Relaxed structures from a DFT study of these cases:
- an O vacancy with added H and F near the interface of SiO2 on the polar faces of 4H-SiC
- an O vacancy near the interface of SiO2 on the polar faces of 4H-SiC

They can include metastable forms and reference structures, such as a clean host or a free molecule. Learned potentials proposed many of the starting structures, and made any amorphous part.

A periodic cell (C91FH9O62Si120), relaxed in r2SCAN:
283
Lattice="11.0972 0 0 -0.4268 11.089 0 -0.8096 0.6209 25.9901" pbc="T T T"
C 4.061 4.634 0.494
C 4.931 1.634 0.638
C 3.173 7.622 0.616
C 7.963 1.036 0.722
C 1.887 2.379 0.745
C 0.974 5.299 0.716
C 6.16 6.86 0.686
C 8.278 9.023 0.689
C 2.319 10.556 0.744
C 10.852 0.107 0.75
C 10.016 3.049 0.771
C 7.035 3.886 0.761
C 9.184 6.063 0.806
C 0.185 8.285 0.789
C 5.305 9.813 0.77
Si 3.625 2.897 1.228
Si 2.755 5.851 1.163
Si 6.599 2.172 1.336
Si 5.742 5.126 1.283
Si 7.856 7.317 1.344
Si 4.88 8.082 1.324
Si 1.897 8.815 1.333
Si 7.035 10.317 1.262
Si 1.462 0.658 1.368
Si 0.608 3.576 1.373
Si 8.739 4.314 1.381
Si -0.223 6.582 1.426
Si 9.986 9.495 1.368
Si 4.035 11.039 1.352
Si 9.635 1.361 1.484
C 2.754 5.841 3.111
C 1.473 0.665 3.245
C 6.599 2.147 3.22
C 3.623 2.897 3.15
C 0.622 3.606 3.247
C 5.733 5.108 3.18
C 7.88 7.315 3.222
C 4.883 8.068 3.204
C 1.909 8.802 3.218
C 10.005 9.517 3.246
C 7.039 10.308 3.178
C 4.039 11.033 3.227
C 9.607 1.385 3.316
C 8.74 4.352 3.251
C -0.218 6.569 3.277
Si 3.189 1.175 3.846
Si 5.315 3.383 3.831
Si 2.343 4.125 3.81
Si 7.443 5.59 3.846
Si 4.453 6.336 3.812
Si 1.501 7.07 3.843
Si 6.597 8.567 3.828
Si 6.176 0.425 3.85
Si 0.216 1.893 3.909
Si 8.303 2.629 3.881
Si 10.449 4.841 3.883
Si 9.586 7.801 3.881
Si 3.611 9.303 3.855
Si 0.624 10.023 3.871
Si 8.732 10.747 3.888
C 6.178 0.413 5.739
C 3.191 1.17 5.745
C 5.319 3.378 5.728
C 2.346 4.126 5.716
C 7.448 5.592 5.735
C 4.459 6.337 5.713
C 1.499 7.072 5.738
C 6.597 8.561 5.723
C 3.614 9.3 5.747
C 0.211 1.895 5.781
C 8.305 2.628 5.758
C 10.448 4.848 5.76
C 9.591 7.805 5.761
C 0.63 10.028 5.764
C 8.733 10.752 5.766
Si 1.491 0.666 6.398
Si 9.59 1.393 6.377
Si 6.593 2.135 6.37
Si 3.615 2.895 6.369
Si 0.646 3.627 6.373
Si 8.733 4.358 6.369
Si 5.736 5.106 6.354
Si 2.769 5.842 6.373
Si -0.21 6.577 6.368
Si 7.871 7.323 6.358
Si 4.891 8.059 6.359
Si 1.916 8.798 6.386
Si 10.019 9.53 6.394
Si 7.023 10.274 6.388
Si 4.045 11.023 6.382
C 9.594 1.391 8.243
C 6.59 2.126 8.246
C 8.738 4.356 8.243
C 5.735 5.108 8.236
C -0.205 6.583 8.244
C 7.871 7.328 8.231
C 4.895 8.055 8.247
C 1.492 0.669 8.287
C 3.614 2.893 8.258
C 0.651 3.629 8.252
C 2.766 5.842 8.272
C 1.918 8.799 8.276
C 10.024 9.536 8.276
C 7.026 10.275 8.273
C 4.045 11.02 8.273
Si 10.045 3.106 8.846
Si 7 3.853 8.846
Si 9.169 6.111 8.829
Si 7.889 0.916 8.902
Si 4.883 1.661 8.916
Si 1.919 2.401 8.915
Si 4.043 4.609 8.908
Si 1.06 5.348 8.905
Si 6.173 6.827 8.887
Si 3.199 7.567 8.911
Si 0.21 8.304 8.902
Si 8.31 9.042 8.903
Si 5.318 9.773 8.907
Si 2.349 10.525 8.928
Si -0.649 11.266 8.908
C 10.058 3.096 10.711
C 6.991 3.826 10.692
C 9.171 6.114 10.68
C 7.92 0.918 10.79
C 4.854 1.692 10.809
C 1.911 2.412 10.83
C 4.046 4.618 10.823
C 1.059 5.344 10.819
C 6.178 6.818 10.791
C 3.201 7.567 10.822
C 0.211 8.299 10.797
C 8.312 9.042 10.787
C 5.324 9.741 10.789
C 2.371 10.534 10.815
C -0.643 11.274 10.81
Si 8.726 4.345 11.109
Si 1.508 0.668 11.406
Si 9.597 1.422 11.438
Si 0.607 3.624 11.446
Si 5.792 5.075 11.392
Si 2.772 5.848 11.449
Si -0.251 6.565 11.396
Si 7.893 7.305 11.388
Si 1.922 8.816 11.416
Si 10.019 9.54 11.396
Si 7.003 10.301 11.432
Si 6.587 2.073 11.469
Si 3.609 2.908 11.466
Si 4.912 8.053 11.456
Si 4.154 11.039 11.504
C 8.754 4.343 12.837
Si 6.187 0.421 13.318
C 1.491 0.683 13.306
C 5.824 5.085 13.293
C -0.277 6.538 13.306
C 7.911 7.266 13.3
C 1.888 8.789 13.305
C 10.036 9.559 13.282
C 7.09 10.214 13.323
C 9.589 1.449 13.436
C 6.659 2.228 13.429
C 0.573 3.629 13.41
C 2.789 5.856 13.363
C 4.923 8.054 13.421
C 3.598 2.921 13.466
C 3.974 10.952 13.488
Si 7.652 5.439 13.81
Si 3.186 1.153 13.898
Si 8.37 2.891 13.897
Si 10.206 4.804 13.857
Si 4.558 6.298 13.93
Si 1.425 7.069 13.895
Si 9.602 7.817 13.862
Si 0.633 10.033 13.88
Si 8.738 10.769 13.943
Si 0.216 1.885 13.974
Si 5.371 3.416 13.973
Si 2.252 4.197 14.034
Si 6.672 8.519 13.973
Si 3.555 9.206 14.055
C 8.756 4.421 15.168
H 1.272 7.137 15.345
O 9.534 7.956 15.503
O 5.448 3.596 15.629
O 4.752 6.151 15.577
O 6.967 8.571 15.624
O 0.695 10.213 15.55
O 8.736 10.527 15.592
O 2.93 1.099 15.699
O 0.41 1.676 15.666
O 1.994 4.461 15.666
O 3.319 8.931 15.69
F 5.887 0.387 15.797
Si 8.468 9.009 16.142
Si 1.399 0.53 16.278
H 8.748 4.478 16.254
H 3.63 1.318 16.375
Si 5.144 4.902 16.537
H 10.29 1.835 17.02
Si 2.363 5.119 17.105
O 2.398 6.735 17.139
Si 3.05 8.223 17.13
Si 6.137 0.733 17.316
O 7.322 1.793 17.408
O 3.841 4.553 17.445
O 4.715 1.462 17.719
O 6.23 5.258 17.68
O 8.695 8.959 17.724
O 4.505 8.143 17.829
O 9.93 1.543 17.869
O 1.19 11.506 17.861
O 5.977 10.409 18.024
O 2.074 9.111 18.086
O 1.449 4.552 18.319
Si 8.557 2.164 18.407
O 8.68 3.776 18.551
O 8.896 6.481 18.732
Si 5.506 9.009 18.73
Si 8.349 7.992 18.965
Si 1.439 10.303 18.974
O 6.737 8.049 19.11
Si 4.458 2.213 19.182
O 2.904 2.573 19.33
Si 5.824 5.019 19.267
O 5.424 3.453 19.425
Si 8.644 5.081 19.519
O 0.013 10.006 19.646
Si 1.805 3.71 19.668
H 4.768 5.904 19.745
O 8.165 1.426 19.787
O 4.748 9.458 20.071
O 4.958 1.09 20.214
O 0.446 3.014 20.203
O 7.162 5.205 20.159
O 2.448 10.671 20.205
O 9.004 8.599 20.299
O 9.738 4.887 20.683
Si 4.004 10.731 20.708
Si 10.059 9.691 20.84
O 2.387 4.653 20.874
Si 8.649 1.165 21.303
Si -0.572 3.623 21.328
O 9.246 10.997 21.338
O 1.031 6.706 21.747
O 9.47 2.491 21.75
O -0.239 9.031 22.078
O 7.315 0.926 22.201
Si 1.627 5.259 22.184
O 4.471 10.709 22.249
O 0.382 4.231 22.508
Si 0.184 7.642 22.765
Si 5.605 11.533 23.09
O 9.954 6.802 23.199
O 2.523 5.523 23.5
O 5.228 1.594 23.847
O 1.142 7.917 24.042
O 8.838 4.455 24.084
O 4.078 3.702 24.204
O 9.778 2.033 24.308
O 5.075 5.987 24.296
O 3.937 8.18 24.255
O 6.677 8.245 24.262
O 2.385 10.111 24.319
O 8.699 10.383 24.316
O 6.15 10.642 24.302
O -0.002 11.229 24.32
O 2.622 1.574 24.35
Si 9.585 5.875 24.469
Si 3.671 5.181 24.604
Si 4.062 2.213 24.755
Si 5.322 7.509 24.811
Si 2.445 8.559 24.763
Si 7.316 9.666 24.831
Si 1.498 11.313 24.896
Si 9.634 11.624 24.881
Si 8.806 3.119 25.039
O 7.458 2.13 25.311
O -0.094 5.67 25.272
O 8.538 6.757 25.344
H 0.997 3.012 25.64
H 6.26 4.496 25.657
H -0.644 8.859 25.684
H 4.461 10.443 25.669

A periodic cell (C91FH9O62Si120, charge +2), relaxed in r2SCAN:
283
Lattice="11.0972 0 0 -0.4268 11.089 0 -0.8096 0.6209 25.9901" pbc="T T T"
C 4.059 4.629 0.495
C 4.927 1.63 0.64
C 3.17 7.618 0.615
C 10.848 0.105 0.749
C 7.958 1.032 0.724
C 1.884 2.375 0.748
C 0.971 5.294 0.716
C 6.156 6.856 0.688
C 8.273 9.021 0.686
C 2.316 10.552 0.744
C 10.011 3.044 0.771
C 7.031 3.882 0.765
C 9.181 6.059 0.804
C 0.181 8.282 0.789
C 5.302 9.81 0.771
Si 3.622 2.893 1.223
Si 2.752 5.847 1.156
Si 6.594 2.168 1.333
Si 5.737 5.123 1.28
Si 7.852 7.314 1.337
Si 4.876 8.079 1.318
Si 1.894 8.811 1.327
Si 7.031 10.314 1.257
Si 4.03 11.035 1.348
Si 1.457 0.654 1.363
Si 0.604 3.572 1.369
Si 8.735 4.31 1.376
Si -0.227 6.578 1.421
Si 9.981 9.492 1.361
Si 9.631 1.358 1.481
C 2.749 5.837 3.116
C 1.467 0.661 3.248
C 6.593 2.144 3.225
C 3.618 2.892 3.154
C 5.727 5.105 3.185
C 7.874 7.313 3.224
C 4.877 8.065 3.206
C 1.904 8.798 3.22
C 9.998 9.515 3.247
C 7.033 10.304 3.181
C 4.033 11.029 3.231
C 9.601 1.381 3.319
C 0.617 3.603 3.252
C 8.734 4.349 3.253
C -0.223 6.565 3.278
Si 6.17 0.422 3.844
Si 3.183 1.172 3.84
Si 5.309 3.381 3.826
Si 2.339 4.12 3.806
Si 7.437 5.588 3.839
Si 4.447 6.334 3.808
Si 1.496 7.066 3.836
Si 6.59 8.564 3.821
Si 3.605 9.3 3.849
Si 0.209 1.889 3.904
Si 8.297 2.626 3.875
Si 10.444 4.838 3.876
Si 9.581 7.798 3.873
Si 0.617 10.02 3.863
Si 8.725 10.744 3.882
C 6.169 0.411 5.746
C 5.312 3.375 5.736
C 2.342 4.12 5.726
C 7.441 5.59 5.738
C 4.453 6.337 5.72
C 1.492 7.068 5.74
C 6.589 8.559 5.729
C 3.183 1.167 5.752
C 0.2 1.891 5.787
C 8.297 2.626 5.763
C 10.442 4.844 5.763
C 9.584 7.802 5.763
C 3.606 9.298 5.752
C 0.621 10.024 5.766
C 8.724 10.749 5.771
Si 5.729 5.106 6.345
Si 7.864 7.322 6.348
Si 1.481 0.663 6.387
Si 9.579 1.389 6.371
Si 6.585 2.133 6.36
Si 3.612 2.888 6.368
Si 0.639 3.623 6.366
Si 8.727 4.356 6.358
Si 2.762 5.839 6.366
Si -0.217 6.574 6.357
Si 4.884 8.061 6.354
Si 1.906 8.793 6.374
Si 10.01 9.526 6.384
Si 7.015 10.272 6.378
Si 4.036 11.02 6.372
C 8.73 4.355 8.248
C 5.727 5.108 8.241
C -0.214 6.579 8.244
C 7.862 7.329 8.236
C 1.48 0.666 8.29
C 9.579 1.388 8.256
C 6.582 2.124 8.256
C 3.613 2.883 8.282
C 0.643 3.625 8.255
C 2.759 5.839 8.276
C 4.886 8.06 8.263
C 1.906 8.794 8.278
C 10.012 9.533 8.282
C 7.015 10.276 8.284
C 4.034 11.017 8.284
Si 10.038 3.105 8.839
Si 6.993 3.857 8.825
Si 9.162 6.112 8.819
Si 7.876 0.915 8.897
Si 4.883 1.65 8.916
Si 1.909 2.398 8.909
Si 4.033 4.607 8.902
Si 1.051 5.345 8.897
Si 6.164 6.828 8.877
Si 3.187 7.562 8.903
Si 0.197 8.297 8.891
Si 8.298 9.041 8.889
Si 5.308 9.779 8.903
Si 2.33 10.519 8.901
Si -0.662 11.263 8.898
C 10.049 3.094 10.711
C 6.985 3.85 10.691
C 9.16 6.118 10.678
C 7.88 0.92 10.826
C 1.907 2.406 10.833
C 4.037 4.61 10.825
C 1.049 5.342 10.819
C 6.165 6.828 10.788
C 3.191 7.565 10.823
C 0.193 8.294 10.796
C 8.299 9.04 10.801
C 5.31 9.78 10.829
C 2.326 10.521 10.812
C -0.663 11.272 10.81
C 4.881 1.649 10.87
Si 8.734 4.355 11.101
Si 1.475 0.676 11.404
Si 9.59 1.426 11.441
Si 6.61 2.167 11.421
Si 0.6 3.624 11.442
Si 5.769 5.093 11.385
Si 2.759 5.842 11.446
Si -0.261 6.56 11.393
Si 7.88 7.294 11.386
Si 1.896 8.791 11.414
Si 10.015 9.539 11.394
Si 7.027 10.272 11.411
Si 4.021 10.994 11.444
Si 3.599 2.905 11.475
Si 4.897 8.052 11.455
C 8.735 4.337 12.831
C 1.488 0.676 13.301
C 5.813 5.078 13.278
C -0.291 6.534 13.307
C 7.896 7.269 13.296
C 1.878 8.795 13.303
C 10.015 9.557 13.278
C 7.027 10.269 13.336
C 9.586 1.449 13.44
C 6.622 2.176 13.409
C 0.56 3.628 13.407
C 2.776 5.857 13.363
C 4.912 8.049 13.414
C 4.025 10.979 13.442
C 3.581 2.926 13.472
Si 6.191 0.424 13.79
Si 7.635 5.436 13.809
Si 3.17 1.169 13.896
Si 8.373 2.885 13.894
Si 10.192 4.797 13.857
Si 4.543 6.29 13.926
Si 1.412 7.066 13.901
Si 9.591 7.811 13.863
Si 0.615 10.03 13.883
Si 8.742 10.778 13.942
Si 0.22 1.889 13.982
Si 5.343 3.425 13.966
Si 2.23 4.205 14.04
Si 6.652 8.506 13.971
Si 3.55 9.185 14.046
C 8.72 4.405 15.163
H 1.253 7.152 15.348
O 9.523 7.952 15.498
O 0.667 10.205 15.547
O 5.475 3.599 15.61
O 4.766 6.153 15.56
O 6.96 8.585 15.608
O 8.711 10.523 15.579
F 6.045 0.422 15.652
O 2.945 1.041 15.673
O 0.436 1.683 15.66
O 1.973 4.457 15.662
O 3.325 8.966 15.679
Si 8.467 9.004 16.148
H 8.703 4.449 16.25
Si 1.393 0.515 16.284
H 3.634 1.291 16.358
Si 5.156 4.908 16.529
H 10.37 1.928 17.076
Si 2.361 5.117 17.101
O 2.394 6.734 17.094
Si 3.044 8.22 17.12
Si 6.181 0.73 17.304
O 7.376 1.759 17.369
O 3.845 4.547 17.409
O 4.746 1.459 17.596
O 6.246 5.272 17.657
O 8.701 8.962 17.72
O 4.504 8.103 17.793
O 9.966 1.534 17.86
O 5.946 10.356 17.88
O 1.205 11.501 17.855
O 2.077 9.111 18.068
O 1.46 4.554 18.317
Si 8.596 2.152 18.41
O 8.695 3.764 18.519
O 8.911 6.47 18.708
Si 5.508 8.974 18.684
Si 8.364 7.977 18.96
Si 1.44 10.293 18.977
Si 4.479 2.204 19.101
O 6.747 8.034 19.062
Si 5.856 4.999 19.249
O 2.934 2.572 19.265
O 5.474 3.419 19.328
Si 8.676 5.068 19.501
O 0.012 9.995 19.635
Si 1.829 3.698 19.661
H 4.781 5.853 19.74
O 8.173 1.397 19.765
O 4.77 9.459 20.013
O 5 1.045 20.075
O 7.191 5.181 20.137
O 0.478 2.985 20.187
O 2.462 10.666 20.188
O 9.006 8.586 20.291
O 9.779 4.867 20.647
Si 4.025 10.727 20.663
Si 10.064 9.675 20.842
O 2.414 4.632 20.866
Si 8.657 1.152 21.296
Si -0.543 3.602 21.312
O 9.247 10.981 21.329
O 9.483 2.48 21.718
O 1.043 6.686 21.736
O -0.227 9.011 22.066
O 7.318 0.936 22.186
Si 1.645 5.243 22.178
O 4.487 10.739 22.195
O 0.404 4.207 22.492
Si 0.196 7.621 22.759
Si 5.612 11.536 23.08
O 9.963 6.785 23.191
O 2.533 5.511 23.494
O 5.223 1.581 23.843
O 1.151 7.903 24.035
O 8.836 4.451 24.082
O 4.09 3.695 24.208
O 9.767 2.026 24.298
O 5.078 5.982 24.299
O 3.941 8.179 24.253
O 6.682 8.233 24.265
O 2.384 10.108 24.315
O 8.698 10.378 24.313
O 6.147 10.627 24.278
O -0.004 11.225 24.317
O 2.619 1.573 24.351
Si 9.587 5.869 24.467
Si 3.677 5.173 24.602
Si 4.061 2.206 24.753
Si 5.323 7.504 24.81
Si 2.447 8.555 24.757
Si 7.315 9.659 24.823
Si 1.495 11.309 24.891
Si 9.631 11.62 24.876
Si 8.8 3.115 25.034
O 7.452 2.124 25.313
O -0.093 5.661 25.274
O 8.544 6.755 25.345
H 0.993 3.008 25.642
H 6.255 4.492 25.66
H -0.648 8.855 25.684
H 4.458 10.441 25.668

A periodic cell (C91FH9O62Si120, charge +1, net moment 1 μB), relaxed in r2SCAN:
283
Lattice="11.0972 0 0 -0.4268 11.089 0 -0.8096 0.6209 25.9901" pbc="T T T"
C 4.056 4.641 0.495
C 4.93 1.641 0.635
C 3.167 7.631 0.618
C 7.96 1.046 0.725
C 1.884 2.388 0.748
C 0.966 5.308 0.713
C 6.157 6.868 0.684
C 8.279 9.028 0.698
C 2.315 10.568 0.749
C 10.849 0.117 0.753
C 10.011 3.058 0.775
C 7.032 3.896 0.764
C 9.179 6.072 0.811
C 0.183 8.295 0.794
C 5.301 9.821 0.776
Si 3.624 2.905 1.22
Si 2.75 5.859 1.155
Si 6.595 2.181 1.331
Si 5.736 5.135 1.275
Si 7.851 7.325 1.342
Si 4.876 8.089 1.317
Si 1.895 8.825 1.33
Si 7.034 10.326 1.253
Si 4.032 11.05 1.348
Si 1.458 0.668 1.366
Si 0.604 3.585 1.367
Si 8.736 4.322 1.379
Si -0.226 6.592 1.423
Si 9.984 9.505 1.366
Si 9.633 1.37 1.481
C 2.754 5.848 3.116
C 1.473 0.675 3.25
C 6.6 2.157 3.224
C 3.624 2.904 3.153
C 5.733 5.117 3.182
C 7.88 7.324 3.227
C 4.883 8.077 3.205
C 1.911 8.811 3.222
C 7.04 10.317 3.181
C 4.04 11.042 3.23
C 9.608 1.394 3.321
C 0.624 3.615 3.252
C 8.741 4.361 3.255
C -0.216 6.578 3.28
C 10.007 9.527 3.251
Si 6.177 0.434 3.844
Si 3.191 1.184 3.842
Si 5.315 3.393 3.825
Si 2.346 4.131 3.807
Si 7.443 5.599 3.838
Si 4.454 6.346 3.806
Si 1.503 7.079 3.838
Si 6.597 8.577 3.821
Si 3.613 9.312 3.849
Si 0.217 1.901 3.907
Si 8.304 2.637 3.875
Si 10.452 4.85 3.877
Si 9.588 7.81 3.874
Si 0.627 10.033 3.867
Si 8.733 10.757 3.884
C 6.182 0.423 5.743
C 5.324 3.387 5.732
C 2.353 4.131 5.728
C 7.453 5.601 5.736
C 4.465 6.349 5.717
C 1.506 7.081 5.74
C 6.602 8.571 5.726
C 3.62 9.31 5.748
C 3.197 1.179 5.75
C 0.215 1.903 5.788
C 8.31 2.637 5.763
C 10.456 4.856 5.763
C 9.598 7.814 5.761
C 0.637 10.036 5.765
C 8.738 10.762 5.773
Si 5.739 5.117 6.342
Si 7.878 7.333 6.345
Si 1.498 0.673 6.393
Si 9.595 1.404 6.373
Si 6.596 2.144 6.361
Si 3.625 2.898 6.372
Si 0.651 3.634 6.371
Si 8.741 4.369 6.353
Si 2.775 5.851 6.369
Si -0.202 6.586 6.358
Si 4.897 8.073 6.355
Si 1.923 8.806 6.379
Si 10.028 9.539 6.384
Si 7.028 10.283 6.38
Si 4.05 11.031 6.375
C 8.75 4.369 8.243
C 5.742 5.121 8.233
C -0.191 6.59 8.245
C 7.883 7.338 8.228
C 1.503 0.675 8.29
C 9.601 1.402 8.26
C 6.599 2.136 8.254
C 3.63 2.892 8.277
C 0.659 3.635 8.266
C 2.778 5.849 8.273
C 4.905 8.071 8.256
C 1.931 8.806 8.276
C 10.038 9.544 8.271
C 7.034 10.284 8.275
C 4.055 11.027 8.277
Si 10.051 3.121 8.839
Si 7.009 3.872 8.81
Si 9.185 6.127 8.809
Si 7.895 0.922 8.897
Si 4.898 1.655 8.927
Si 1.932 2.404 8.92
Si 4.049 4.614 8.905
Si 1.076 5.356 8.906
Si 6.182 6.842 8.872
Si 3.21 7.573 8.909
Si 0.225 8.311 8.895
Si 8.326 9.053 8.88
Si 5.327 9.791 8.911
Si 2.36 10.53 8.917
Si -0.636 11.271 8.903
C 10.067 3.106 10.745
C 7.011 3.87 10.674
C 9.193 6.129 10.678
C 7.906 0.926 10.803
C 1.934 2.411 10.829
C 4.06 4.613 10.818
C 1.08 5.346 10.822
C 6.192 6.839 10.774
C 3.22 7.57 10.819
C 0.23 8.301 10.79
C 8.34 9.046 10.768
C 5.337 9.787 10.822
C 2.368 10.531 10.818
C -0.633 11.276 10.8
C 4.904 1.655 10.859
Si 8.736 4.386 11.053
Si 1.509 0.677 11.42
Si 9.61 1.409 11.449
Si 6.631 2.175 11.404
Si 5.783 5.108 11.37
Si -0.216 6.572 11.399
Si 7.907 7.319 11.363
Si 1.934 8.805 11.428
Si 10.051 9.541 11.398
Si 7.063 10.269 11.399
Si 3.628 2.904 11.499
Si 0.645 3.625 11.46
Si 2.794 5.85 11.458
Si 4.924 8.064 11.461
Si 4.066 11.005 11.505
C 8.82 4.311 12.83
C 1.524 0.675 13.278
C 6.664 2.212 13.294
C 5.849 5.082 13.257
C -0.239 6.535 13.307
C 7.943 7.269 13.264
C 1.926 8.8 13.303
C 10.069 9.544 13.273
C 7.097 10.242 13.255
C 9.621 1.425 13.427
C 0.611 3.61 13.408
C 2.818 5.857 13.367
C 4.952 8.044 13.407
C 3.622 2.924 13.464
C 4.1 10.992 13.476
Si 7.636 5.471 13.739
Si 8.388 2.823 13.838
Si 10.288 4.794 13.837
Si 6.324 0.448 13.9
Si 5.39 3.404 13.943
Si 4.582 6.292 13.944
Si 1.47 7.08 13.917
Si 9.635 7.81 13.864
Si 6.687 8.528 13.934
Si 0.668 10.043 13.901
Si 8.774 10.741 13.932
Si 3.208 1.156 13.998
Si 0.261 1.859 14.004
Si 2.284 4.195 14.056
Si 3.602 9.204 14.07
C 8.751 4.388 15.035
H 6.853 0.641 15.242
H 1.295 7.14 15.364
O 9.53 7.917 15.495
O 0.718 10.218 15.545
O 2.95 1.091 15.623
O 5.561 3.573 15.579
O 4.809 6.091 15.57
O 6.977 8.571 15.567
O 8.759 10.479 15.564
O 0.417 1.648 15.666
O 1.964 4.495 15.657
O 3.329 8.828 15.655
H 8.647 4.48 16.123
Si 8.469 8.978 16.144
Si 1.54 0.557 16.251
F 4.86 10.948 16.299
Si 5.165 4.822 16.54
H 10.263 1.692 17.038
Si 2.385 5.089 17.122
O 2.489 6.704 17.161
Si 3.102 8.216 17.154
O 7.234 1.64 17.32
O 3.842 4.442 17.384
Si 6.011 0.593 17.511
O 6.205 5.174 17.716
O 8.632 8.895 17.72
O 4.568 8.204 17.831
O 1.214 11.497 17.849
O 9.836 1.453 17.871
O 4.752 1.427 18.048
O 2.103 9.1 18.075
Si 8.445 2.09 18.337
O 1.467 4.531 18.331
O 6.132 10.392 18.311
O 8.574 3.718 18.442
O 8.863 6.41 18.654
Si 5.531 8.981 18.859
Si 8.335 7.913 18.972
Si 1.455 10.303 18.956
O 6.733 7.969 19.216
Si 5.789 5.014 19.322
Si 4.435 2.201 19.424
Si 8.601 5.009 19.443
O 2.873 2.553 19.451
O 5.341 3.495 19.629
O 0.019 9.981 19.607
Si 1.778 3.694 19.701
H 4.757 5.965 19.724
O 8.045 1.458 19.77
O 0.419 2.981 20.206
O 7.161 5.192 20.156
O 4.688 9.411 20.153
O 2.43 10.637 20.229
O 9.07 8.499 20.269
O 4.859 1.122 20.544
O 9.701 4.812 20.599
Si 10.057 9.666 20.788
Si 3.956 10.684 20.824
O 2.331 4.668 20.895
O 9.178 10.952 21.225
Si 8.59 1.129 21.255
Si -0.619 3.58 21.307
O 9.435 2.435 21.736
O 0.997 6.717 21.766
O -0.255 9.063 22.072
O 7.29 0.851 22.196
Si 1.562 5.258 22.198
O 4.46 10.562 22.36
O 0.303 4.236 22.497
Si 0.157 7.674 22.765
Si 5.582 11.488 23.103
O 9.926 6.835 23.208
O 2.466 5.496 23.523
O 5.204 1.578 23.822
O 1.115 7.943 24.049
O 8.814 4.475 24.093
O 4.096 3.712 24.21
O 9.765 2.047 24.314
O 5.051 6.001 24.289
O 3.918 8.188 24.261
O 6.661 8.264 24.259
O 2.378 10.128 24.33
O 8.703 10.384 24.322
O -0.008 11.246 24.324
O 2.607 1.598 24.36
O 6.158 10.681 24.367
Si 9.568 5.894 24.465
Si 3.652 5.184 24.592
Si 4.062 2.217 24.739
Si 5.308 7.522 24.802
Si 2.427 8.573 24.759
Si 7.316 9.674 24.837
Si 1.49 11.331 24.895
Si 9.626 11.636 24.877
Si 8.792 3.134 25.036
O 7.441 2.151 25.318
O -0.112 5.679 25.274
O 8.526 6.776 25.353
H 0.993 3.02 25.643
H 6.255 4.505 25.659
H -0.646 8.87 25.688
H 4.455 10.451 25.674
